Calculated properties

formula; case; theory; remark; result
2-atom tantalum cluster supported on bare β-Si3N4(0001); most stable structure located, not reacted with the substrate; r²SCAN+rVV10; "this method missed its lab check; the intact adatom is only metastable; the surface is metastable, as it has a lower form; the flat form isn't level"; "cluster binding energy per atom vs. separated adatoms on the surface (positive = bound) -0.70 eV; energy to remove one atom from the cluster as an isolated adatom -1.40 eV"
a 3-atom Pd cluster on bare cubic TaN(100), distorted; lowest form found, unreacted with the surface; r²SCAN+rVV10; "this method missed its lab check; the slab's magnetism may be an artefact; a soft, vacancy-free slab, unlike the real crystal"; "cluster binding energy per atom vs. separated adatoms on the surface (positive = bound) 0.40 eV; energy to remove one atom from the cluster as an isolated adatom 0.84 eV; per-atom atomization energy of the supported cluster, to free atoms and the bare surface 3.74 eV"
2-atom Ag cluster on the bare, p(2×2)-reconstructed Si(100) surface with buckled dimers; most stable structure located, not reacted with the substrate; DFT (PBEsol); "the same calculation in r2SCAN+rVV10 missed its lab check; may include a change of the surface itself"; "cluster binding energy per atom vs. separated adatoms on the surface (positive = bound) 0.03 eV; energy to remove one atom from the cluster as an isolated adatom 0.06 eV"
a 2-atom Co cluster on Mo(110), with half a layer of O in threefold hollows (2×1); lowest form found, including any reaction with the surface; RPBE; "the same calculation in r2SCAN+rVV10 missed its lab check; it reacts with the surface, and a lower structure may well be missing"; "cluster binding energy per atom vs. separated adatoms on the surface (positive = bound) 0.11 eV; formation energy per atom with respect to bulk metal 1.41 eV; per-atom atomization energy of the supported cluster, to free atoms and the bare surface 2.95 eV"
adsorbed 6-atom In cluster on hydroxylated monoclinic-phase HfO2(-111) carrying 2.3 terminal and 2.3 bridging OH per nm²; most stable structure located, not reacted with the substrate; rev-vdW-DF2; the same calculation in r2SCAN+rVV10 missed its lab check; "cluster binding energy per atom vs. separated adatoms on the surface (positive = bound) 0.42 eV; energy to remove one atom from the cluster as an isolated adatom 0.70 eV; per-atom atomization energy of the supported cluster, to free atoms and the bare surface 1.79 eV; binding energy relative to separate adsorbed clusters of 4 and 2 atoms (positive if bound) 0.95 eV; binding energy relative to separate adsorbed clusters of 3 and 3 atoms (positive if bound) 1.14 eV"
a 6-atom Fe cluster on a free monolayer of MoS2, with one top S in 16 missing; lowest form found, unreacted with the surface; HSE06+D3(BJ)//r²SCAN+rVV10; "the same calculation in r2SCAN+rVV10 missed its lab check; each separated part has a vacancy of its own; the program warned about an electronic state"; cluster binding energy per atom vs. separated adatoms on the surface (positive = bound) -1.03 eV
In_4 on clean rutile TiO2(110); most stable structure located, not reacted with the substrate; r²SCAN+rVV10; "this method missed its lab check; a larger cell may hold a lower, longer shape; depends on the slab's thickness"; "cluster binding energy per atom vs. separated adatoms on the surface (positive = bound) -0.32 eV; energy to remove one atom from the cluster as an isolated adatom -0.53 eV; per-atom atomization energy of the supported cluster, to free atoms and the bare surface 2.40 eV; binding energy relative to separate adsorbed clusters of 2 and 2 atoms (positive if bound) -0.57 eV"
Bi_4 cluster on the clean wurtzite ZnO(10-10) surface; most stable structure located, not reacted with the substrate; rev-vdW-DF2; the same calculation in r2SCAN+rVV10 missed its lab check; "cluster binding energy per atom vs. separated adatoms on the surface (positive = bound) 0.93 eV; energy to remove one atom from the cluster as an isolated adatom 1.38 eV; per-atom atomization energy of the supported cluster, to free atoms and the bare surface 2.70 eV; binding energy relative to separate adsorbed clusters of 2 and 2 atoms (positive if bound) 0.84 eV"
a 6-atom Sn cluster on Rh(111); lowest form found, unreacted with the surface; RPBE; "the same calculation in r2SCAN+rVV10 missed its lab check; a larger cell may hold a lower, longer shape; the program warned about an electronic state"; "cluster binding energy per atom vs. separated adatoms on the surface (positive = bound) 0.02 eV; energy to remove one atom from the cluster as an isolated adatom -0.08 eV; per-atom atomization energy of the supported cluster, to free atoms and the bare surface 4.09 eV; binding energy relative to separate adsorbed clusters of 4 and 2 atoms (positive if bound) -0.15 eV; binding energy relative to separate adsorbed clusters of 3 and 3 atoms (positive if bound) -0.15 eV"
a 6-atom Sn cluster on Ru(0001), with a full layer of H in fcc hollows; lowest form found, unreacted with the surface; DFT (PBEsol); "the same calculation in r2SCAN+rVV10 missed its lab check; includes the adatoms' reaction with the surface's H; a larger cell may hold a lower, longer shape; rests on an intact structure that is metastable against reacting with the surface"; "cluster binding energy per atom vs. separated adatoms on the surface (positive = bound) -0.11 eV; energy to remove one atom from the cluster as an isolated adatom -0.85 eV"
Zn_5/ML-MoTe2 (ML = monolayer); most stable structure located, not reacted with the substrate; r²SCAN+rVV10; this method missed its lab check; "cluster binding energy per atom vs. separated adatoms on the surface (positive = bound) 0.36 eV; energy to remove one atom from the cluster as an isolated adatom 0.54 eV; formation energy per atom with respect to bulk metal 1.12 eV; per-atom atomization energy of the supported cluster, to free atoms and the bare surface 0.57 eV; binding energy relative to separate adsorbed clusters of 3 and 2 atoms (positive if bound) 0.70 eV"
a 5-atom Mn cluster on Ag(111); lowest form found, unreacted with the surface; RPBE; the same calculation in r2SCAN+rVV10 missed its lab check; "cluster binding energy per atom vs. separated adatoms on the surface (positive = bound) 0.55 eV; energy to remove one atom from the cluster as an isolated adatom 0.81 eV; per-atom atomization energy of the supported cluster, to free atoms and the bare surface 1.95 eV; binding energy relative to separate adsorbed clusters of 3 and 2 atoms (positive if bound) 1.23 eV"